Computed values

GGA-PBEsol predicts that full-Heusler Co2MnSi(110) surface (3.9 Å thick film) has an electronic DOS in a window of about ±0.2 eV centered on the Fermi energy of 0.893 states/eV per atom, a spin polarisation of the electronic states near the Fermi level of 8.30 % and a largest local magnetic moment (spin contribution) of 3.287 μB. r2SCAN meta-GGA predicts that Ta3B2 in P4/mbm has an electronic DOS in a window of about ±0.2 eV centered on the Fermi energy of 0.264 states/eV per atom. DFT-LDA gives MnP-type CrP in Pnma, No. 62 an electronic DOS in a window of about ±0.2 eV centered on the Fermi energy of 0.812 states/eV per atom. GGA-PBE gives the (0001) surface of rhombohedral Sb in R-3m (18.4 Å film) an electronic DOS in a window of about ±0.2 eV centered on the Fermi energy of 0.107 states/eV per atom.